Simulation summary

r2SCAN predicts that Pb2(PO4)I (P21/c) has an energy separation between the two highest valence bands of 0.00 eV.
r2SCAN gives CsLaSiO4 (P21/m) an energy separation between the two highest valence bands of 0.00 eV.
r2SCAN gives CaC2 (C2/m) an energy separation between the two highest valence bands of 1.26 eV.
r2SCAN+rVV10 gives trigonal cesium strontium magnesium chloride Cs3SrMg2Cl9 (#164) an energy separation between the two highest valence bands of 0.00 eV.